Simulation summary

According to r2SCAN, Sc$_{2}$Y$_{2}$Ge$_{2}$O (space group I4/mmm) has a density ρ of 5.14 g/cc, a cohesive energy of the solid of 5.49 eV atom⁻¹ and an electronic DOS g(E$_{F}$) of 0.352 per eV per atom. At the r2SCAN+rVV10 level, Sn$_{2}$Bi$_{2}$S$_{5}$ (space group P$\bar{3}$m1) shows a magnetic moment per atom of 0.0 Bohr magnetons per atom. At the r2SCAN level, PrRu2B (space group Pnma) shows a ΔE$_{f}$ of -0.3 eV atom⁻¹. At the r2SCAN+rVV10 level, a (101)-oriented barium trisulfide surface (space group P$\bar{4}$2$_{1}$m) shows a VBM depth below vacuum of 4.6 eV. According to r2SCAN, Al$_{8}$Fe$_{4}$Tb (space group I4/mmm) (remark: 4f levels left out) has a theoretical bandgap of 0.0 eV. At the r2SCAN+rVV10 level, Al$_{2}$MgSe$_{4}$ (space group R$\bar{3}$m) shows a bulk modulus B of 37 GPa. At the r2SCAN+rVV10 level, Bi$_{2}$Ba$_{5}$O$_{2}$ (space group C2/m) shows a ΔE$_{f}$ of -1.9 eV atom⁻¹. According to RPBE, a (011)-oriented MnP-type cobalt monophosphide surface has a DFT-RPBE adsorption energy E$_{ads}$ of N of 1.35 eV. According to HSE06, tetragonal lanthanum orthovanadate has a theoretical lowest direct bandgap of 4.70 eV and a density ρ of 4.64 g/cc. At the r2SCAN+rVV10 level, ordered Hf$_{0.25}$Zr$_{0.75}$O$_{2}$ (space group P$\bar{1}$) shows an elongation of the Wulff polyhedron of 1.02, a degree of flatness of the equilibrium particle shape of 1.12, an area fraction of the dominant facet family in the Wulff shape of 25 %, an area-averaged γ of the equilibrium crystal shape (ECS) of 1.54 J m⁻², a formation energy at a particle size of 5 nm of -3.666 eV atom⁻¹ and a Wulff crystal sphericity of 0.89. According to HSEsol, Cu2MgGeTe4 (space group I-42m) has a theoretical lowest direct bandgap of 1.03 eV, a density ρ of 5.50 g/cc and an energy above the convex hull of competing phases of 6 meV/atom. At the r2SCAN+U level, Fe$_{8}$VO$_{32}$P$_{7}$ (space group P1) shows a maximum local magnetic moment of 3.86 μ_B, a saturation magnetization of 0.00 T and an energy by which FM order is favored over the best competing order of -17 meV per magnetic atom.